Q: What does r²SCAN+rVV10//rev-vdW-DF2 give for the dissociation of adsorbed SiH3SiH into adsorbed SiH3 and SiH on the Si-terminated (112) surface of tetragonal WSi2 (remark: not checked against measurements)?
A: The reaction energy E_rxn, non-interacting separate adsorbates is -0.36 eV.

Q: What does optB88-vdW//rev-vdW-DF2 give for the reaction SiF2I* → SiFI* + F* on Si-terminated TaSi2(10-12) (remark: not checked against measurements)?
A: The reaction energy E_rxn, non-interacting separate adsorbates is 0.50 eV.

Task: estimate the ωB97M-V//r²SCAN+rVV10 result for the reaction OH* + SiMe3(NHSiMe3) → hmds* + H2O (SiMe3(NHSiMe3) = hexamethyldisilazane) on a-HfO2 slab with 6.7 surface OH per nm² (surface cell area 1.19 nm²) (remark: not checked against measurements; one patch of a glass that a learned potential made).
Answer: energy of the adsorbed products relative to the separated reactants -0.36 eV, ΔEr for non-interacting reactants going to non-interacting products 0.67 eV, net reaction energy with reactants and products at infinite separation and the surface annealed 0.33 eV and desorption energy of the gaseous by-product 1.03 eV

Q: What does RPBE//rev-vdW-DF2 give for the dissociation step *Si(CH3)2 → *SiCH3 + *CH3 on the (111) facet of Ir (remark: not checked against measurements)?
A: The reaction energy E_rxn, non-interacting separate adsorbates is -0.35 eV.

Q: What does RPBE//rev-vdW-DF2 give for the reaction Al(EtCp)(CH3)2* → Al(CH3)2* + (EtCp)* on Al/Ni-terminated NiAl(110) (remark: this method puts whole depositions too far uphill)?
A: The reaction energy E_rxn, non-interacting separate adsorbates is -0.65 eV.

Task: estimate the optB88-vdW//rev-vdW-DF2 result for the reaction Ni(Me-amd)* + H* → Ni* + HMe-amd* on Ni(111) (HMe-amd: N,N'-dimethylacetamidine, Me-amd: N,N'-dimethylacetamidinate) (remark: this method puts whole depositions too far uphill).
Answer: reaction energy E_rxn, non-interacting separate adsorbates 0.50 eV

Q: What does RPBE//r²SCAN+rVV10 give for the reaction SiH2* → SiH* + H* (decomposition of an adsorbed fragment; the group's H moves to a surface Ge atom that is two bonds from its site) bridging the two atoms of one dimer (Ge and Ge) on otherwise clean Ge(001)-2×1, strained by −3.0% in its plane (2.41 nm² cell) (remark: not checked against measurements; the surface rearranged as it relaxed)?
A: The reaction energy (ΔE_rxn) is 0.56 eV.

Task: estimate the ωB97M-V//r²SCAN+rVV10 result for the reaction N-H* + Ru(dmpd)2 → N-Ru(dmpd)* + Hdmpd (Ru(dmpd)2 = bis(2,4-dimethylpentadienyl)ruthenium) on a-Si3N4 with 4.3 NH2/nm² and 4.3 NH/nm² (surface cell area 1.16 nm²) (remark: not checked against measurements; its edge-sharing tetrahedra may be unusually reactive; one patch of a glass that a learned potential made; the slab has a lower form).
Answer: energy of the adsorbed products relative to the separated reactants -0.02 eV, ΔEr for non-interacting reactants going to non-interacting products 1.28 eV, net reaction energy with reactants and products at infinite separation and the surface annealed 1.14 eV and desorption energy of the gaseous by-product 1.29 eV

Task: estimate the RPBE//rev-vdW-DF2 result for the surface reaction Al(CH3)3Cl(ads) + RhCl2(ads) → Al(CH3)2Cl(ads) + Rh(CH3)Cl2(ads) on Rh(111) (remark: this method puts whole depositions too far uphill; a pose with a barely broken bond is lower).
Answer: reaction energy E_rxn, non-interacting separate adsorbates -0.76 eV

Task: estimate the r²SCAN+rVV10 result for the reaction RuO4 → RuO3* + O* at a full inhibitor layer of HCOOH (bound by HCOOH → CHO2* + ½ H2; 6.7 per nm²), less one molecule per cell, on clean (111) surface of copper (surface cell area 1.48 nm²) (remark: not checked against measurements; the inhibitors move aside, over an unknown barrier).
Answer: energy of the adsorbed products relative to the separated reactants -2.84 eV

Q: What does rev-vdW-DF2 give for the reaction CH3* → CH2* + H* on Ru(10-15) (remark: not checked against measurements)?
A: The reaction energy E_rxn, non-interacting separate adsorbates is -0.12 eV.

Q: What does rev-vdW-DF2 give for the reaction MoO(CH3)Cl2* + H* → MoOCl2* + CH4* on the Mo(110) surface (remark: this method puts whole depositions too far uphill; a bond is so stretched that an adsorbate may be little more than its pieces)?
A: The reaction energy E_rxn, non-interacting separate adsorbates is 0.41 eV.

Task: estimate the r²SCAN+rVV10//rev-vdW-DF2 result for the reaction Co(CH2CHCH2)(CO)3* → Co(CH2CHCH2)(CO)2* + CO* on Co/Si-terminated CoSi(100) precovered with 3.8 CO per nm² (1.56 nm² cell) (remark: this method puts whole depositions too far uphill; the energy of spin polarization is rev-vdW-DF2's; an adsorbed state may be short-lived; the slab's lower magnetic state isn't used).
Answer: reaction energy E_rxn, non-interacting separate adsorbates -1.89 eV

Task: estimate the rev-vdW-DF2 result for the reaction MoOCl2* → MoCl2* + O* on Si-terminated hexagonal MoSi2(10-11) (remark: this method puts whole depositions too far uphill; a bond is so stretched that an adsorbate may be little more than its pieces).
Answer: reaction energy E_rxn, non-interacting separate adsorbates 0.27 eV

Task: estimate the PBE0-D3(BJ) on r²SCAN+rVV10 geometries result for the reaction B-O + HF → B-F + H-O of one molecule with one B-O bond in BPSG with an atomic ratio B:P:Si = 3:2:14 (modeled as Si28B6P4O75) (attack on B in one BO3 unit, breaking a representative 1.36 Å bond to the O that bridges 1 B and 1 Si at 124°) (remark: the same calculation in r2SCAN+rVV10 missed its lab check on reaction energies; the glass is a bond-switching model; the attacked bond doesn't fully break).
Answer: energy change on reaction, starting from the free gas and the gas-free glass (negative when favoured) -0.15 eV

Q: What does rev-vdW-DF2 on r²SCAN+rVV10 geometries give for the reaction Si-O + HBr → Si-Br + H-O of one molecule with one Si-O bond in Si27C18O45H54 supercell representing low-k OSG (SiCOH) with 2 terminal methyls per 3 Si (one site picked for a low-lying TS, d(Si–O) = 1.65 Å, ∠Si–O–Si = 127°, attacked Si bound to 3 O + 1 C, leaving O to 2 Si) (remark: the same calculation in r2SCAN+rVV10 missed its lab check on reaction energies; the glass is a bond-switching model)?
A: The energy change on reaction, starting from the free gas and the gas-free glass (negative when favoured) is 0.16 eV.